DFT results

| Compound | Space group | Case | Functional | Result |
|---|---|---|---|---|
| wurtzite GaN | P63mc | Be on Ga's site next to Mn on Ga's site, charge -1, spin 2, about Cs symmetry, nucleus: Be with 4 N at 1.82 to 1.83 Å, part of the defect, 3.13 Å from the atom with the most spin | PBEsol on HSE06 geometries | isotropic ⁹Be HFCC a_iso -0.85 MHz; ⁹Be dipolar HFC constant A_dip (A∥ = A_iso + 2A_dip) -0.35 MHz; e²qQ/h (⁹Be) 0.11 MHz; integrated spin magnetization in the atom's Voronoi volume 0.015 electrons |
| wurtzite AlN | - | Ti_Al-Be_Al pair, charge -1, spin 1/2, about Cs symmetry, nucleus: Be with 4 N at 1.81 to 1.88 Å, part of the defect, 2.86 Å from the atom with the most spin | DD-PBE0 on HSE06 geometries | isotropic ⁹Be HFCC a_iso 0.28 MHz; ⁹Be dipolar HFC constant A_dip (A∥ = A_iso + 2A_dip) -0.43 MHz; e²qQ/h (⁹Be) -0.27 MHz; integrated spin magnetization in the atom's Voronoi volume 0.002 electrons |
| beta-Ga2O3 | C2/m | Al on Ga's site next to Be on Ga's site, charge 0, spin 1/2, on the Ga site with 4 O at a mean 1.84 Å and the Ga site with 6 O at a mean 2.00 Å, about C1 symmetry, nucleus: Be with 3 O at 1.60 to 1.65 Å, part of the defect, 2.01 Å from the atom with the most spin | DD-PBE0 on HSE06 geometries | isotropic ⁹Be HFCC a_iso 1.92 MHz; ⁹Be dipolar HFC constant A_dip (A∥ = A_iso + 2A_dip) -0.99 MHz; e²qQ/h (⁹Be) 1.39 MHz; integrated spin magnetization in the atom's Voronoi volume -0.006 electrons |
| cubic diamond (C) | - | Si_C-Be_C pair, charge -1, spin 1/2, about C3v symmetry, nucleus: Be with 3 C at 1.61 Å and 1 Si at 1.86 Å, part of the defect, 1.86 Å from the atom with the most spin | r2SCAN on HSE06 geometries | isotropic ⁹Be HFCC a_iso -16.1 MHz; ⁹Be dipolar HFC constant A_dip (A∥ = A_iso + 2A_dip) -5.32 MHz; e²qQ/h (⁹Be) 1.61 MHz; integrated spin magnetization in the atom's Voronoi volume 0.225 electrons |
| 4H-SiC | - | Cl_C-Be_Si pair, 4H polytype, charge 0, spin 1/2, on the hexagonal site of C and the quasi-cubic site of Si, about C1 symmetry, nucleus: Be with 3 C at 1.80 to 1.81 Å and 1 Cl at 2.23 Å, part of the defect, 3.89 Å from the atom with the most spin | HSE06 | isotropic ⁹Be HFCC a_iso -0.01 MHz; ⁹Be dipolar HFC constant A_dip (A∥ = A_iso + 2A_dip) -0.10 MHz; e²qQ/h (⁹Be) 2.07 MHz; EFG asymmetry parameter η 0.08; integrated spin magnetization in the atom's Voronoi volume 0.003 electrons; spin-up minus spin-down p occupation in the atom's PAW sphere 0.001 electrons |